SiCl₄ on Si-terminated tetragonal MoSi₂(112) with 2.4 (CH₃)₃CN nm⁻² preadsorbed, 1.65 nm² cell | RPBE//rev-vdW-DF2 (remark: the same calculation in rev-vdW-DF2 missed its lab check on clean surfaces) | adsorption energy (negative if bound): 0.32 eV
Si(100)-(2×1):H with one H per dimer atom, etch step (*Si)2(*SiH)SiF + HF(g) + H2O(g) → (*Si)2SiF2 + *SiH2 + H2O(g) (HF breaking the Si-Si dimer bond, with H2O as the proton's relay; doped with As; As in place of a subsurface Si, two bonds from the site), 1.18 nm² cell | rev-vdW-DF2//r2SCAN+rVV10 (remark: r2SCAN+rVV10 missed its lab check on barriers; a higher saddle may lie on the way; a state is metallic, and so sensitive to the k-mesh; for very heavy doping, and the dopant's effect is uncertain by about 0.1 eV; the saddle covers only part of the step) | activation barrier (from the adsorbed state): 1.18 eV
SiCl₂* → SiCl* + Cl* on O-precovered, Si-terminated Mo₃Si(110) (11.8 O/nm²), 1.35 nm² cell | rev-vdW-DF2 (remark: this method missed its lab check on clean surfaces' barriers; the layer has a lower arrangement that the search missed; the saddle has no imaginary mode on a rigid slab; the surface itself rearranges; the layer rearranges into a higher form than its reference, and a lower one may exist; any barrier to entering the layer is left out) | energy of the transition state relative to the gas-phase reactant: -1.35 eV
low-cristobalite SiO₂ (101) facet terminated by single silanols at 4.9/nm², C atom (in C12H31AlN3; bonded to 2 H, N and C; C-N 1.45 Å, C-C 1.53 Å; one of 4 alike) of reacted Al(NEt2)3 (turned into C12H31AlN3 (with H from the slab, on O)), coverage 0.61 per nm² | PBEsol ΔSCF on r2SCAN+rVV10 geometries (remark: not checked against measurements; other products may be lower) | core-level C 1s binding-energy shift (relative to C bonded to 2 H, N and C in gaseous Al(NEt2)3): 0.05 eV